DFT results

optB88-vdW//rev-vdW-DF2 predicts that Ir(CH2CHCH2)(CO)2 adsorbed on the Ir (100) facet (remark: the same calculation in rev-vdW-DF2 missed its lab check) has a formation energy (against Ir(s), CH4(g), H2O(g) and H2(g)) of 3.53 eV.
RPBE//rev-vdW-DF2 gives CCHCHCHCO adsorbed on the Rh (100) facet (remark: the same calculation in rev-vdW-DF2 missed its lab check) a formation energy (against CH4(g), H2O(g) and H2(g)) of 6.90 eV.
HSE06 predicts that a Ga vacancy near the interface of SiO2 on the polar faces of GaN (0.6 Å into the GaN from interface 1, the Ga face, (0001), of GaN against SiO2, at a site bonded to 3 N + 1 O, Fermi level at the VBM of GaN, against α-Ga) (remark: one site in one model; includes a wider rearrangement of the stack; not converged with the cell's size; a hybrid's energy for a metal is a doubtful reference; not checked against measurements) has a formation energy (charge +3) of 0.85 eV.
r2SCAN gives interstitial H near SiO2 on the (0001)/(000-1) faces of 4H-SiC, model 3 (3.1 Å into the amorphous SiO2 from interface 1, the Si face, (0001), of 4H-SiC against SiO2, bonded to 1 O at charge +1, bonded to 1 Si at charge -1, Fermi level at the VBM of 4H-SiC, against H2 molecules) (remark: one site in one model; not checked against measurements) a formation energy (charge -1) of 2.88 eV.